| Compound | System | Theory | Bader charge on Al [e] | Total Bader charge of the ligands [e] | Outward shift of the Al atom [angstrom] | Shortest Al-surface bond distance, d_min [angstrom] | Number of bonds anchoring the aluminum atom to the surface that remain |
|---|---|---|---|---|---|---|---|
| clean (0001)-oriented α-Al2O3 slab | top Al atom (originally bonded to 3 O) carrying 3 SCH3 (the surface has 3 H on its O atoms), 1.37 nm² cell | r2SCAN+rVV10 | 2.49 | -2.36 | 1.18 | 1.92 | 3 |